First-principles data

We ran r2SCAN+rVV10 on CoRuWTe6 (P-1) and found that its density is 8.41 g/cm³, its energy above competing phases is 63 meV/atom, its cohesive energy is 4.08 eV/atom and its states at Fermi level is 0.50 per eV per atom.
When YAlAs2 (Pmn2_1) is calculated with r2SCAN+rVV10, the density is 4.65 g/cm³, the energy above competing phases is 25 meV/atom, the cohesive energy is 4.75 eV/atom and the states at Fermi level is 0.05 per eV per atom.
When Cu5ScO4 (P21/c) is calculated with DFT-r2SCAN, the calculated least direct gap is 0.75 eV.
When Ti4CN2 (Pnma) (no spin) is calculated with r2SCAN+rVV10, the density is 5.06 g/cm³, the cohesive energy is 6.84 eV/atom and the states at Fermi level is 0.37 per eV per atom.
We ran r2SCAN+U+rVV10 on Ni2PdSnO5 (P2_1) (remark: the magnetic order is undecided) and found that its largest atomic moment is 1.65 μB, its magnetisation is 0.11 T and its lead of parallel spins over the best other order is -26.9 meV per magnetic atom.
When GaNbTe3 (C2) is calculated with r2SCAN+rVV10, the energy of formation is -0.47 eV per atom.
When Y4RuCd (F-43m) is calculated with DFT-r2SCAN, the energy of formation is -0.33 eV per atom.
In experiments on ZrAl2 (P63/mmc), the band gap is 0 eV (a metal, no gap). When hexagonal Laves phase ZrAl2 is calculated with DFT-PBEsol, the calculated band gap is 0.00 eV.
We ran DFT-r2SCAN on BaFe4As4 (Pmm2) and found that its volume is 20.4 Å³ per atom.
We ran r2SCAN+U on Ni2ZrO4 (P2/c) (remark: the magnetic order is undecided) and found that its net moment is 0.11 μB per atom.
We ran r2SCAN+U on ZrTi2O5 (C2/c) and found that its energy of formation is -3.36 eV per atom.
When MnCo3Ga12 (Amm2) is calculated with DFT-r2SCAN, the largest atomic moment is 1.35 μB, the magnetisation is 0.09 T, the size of the spin polarisation at Fermi level is 44 % and the lead of parallel spins over the best other order is 27 meV per magnetic atom.